crystal	space group	functional	compressional wave speed in the polycrystal [km s⁻¹]	shear-wave speed in the polycrystal [km s⁻¹]	θ<sub>D</sub> from the elastic constants C<sub>ij</sub> [K]
Ba3InN	C2/m	r2SCAN, from the elastic constants	2.45	1.20	111